Calculations on oxygen vacancy in low-density amorphous InGaZnO₄ (5.24 g/cm³) (model 3 (168 atoms/cell), Fermi level at E_C, reservoir ½O₂) with DD-PBE0 (remark: a learned potential made the glass; not checked against measurements) yield a defect formation energy at the lowest-energy site, q = 0 of 2.26 eV.